Simulation summary

At the r²SCAN + transition-state theory with r²SCAN vibrations level, W5Si3 in I4/mcm (0.2 at.% excess W) (remark: this method missed its lab check on diffusion in compounds; leaves out a mechanism that could be faster; a lower path may exist) shows a local Arrhenius slope −kB ∂ln D/∂(1/T) at 300 °C for net-transport, non-tracer D of whole formula units along c of 3.69 eV, a base-10 logarithm of the formula-unit diffusion coefficient for net, non-tracer transport parallel to c, in cm²/s, at 100 °C of -50.2, a base-10 logarithm of the formula-unit diffusion coefficient for net, non-tracer transport parallel to c, in cm²/s, at 300 °C of -32.8, a base-10 logarithm of the formula-unit diffusion coefficient for net, non-tracer transport parallel to c, in cm²/s, at 400 °C of -28.0, a pre-exponential factor of the net-transport (non-tracer) diffusion coefficient of whole formula units along the c axis of 0.4 cm²/s and a c-axis activation volume for net diffusive transport of whole formula units (not tracer diffusion) of 0.62 atomic volumes.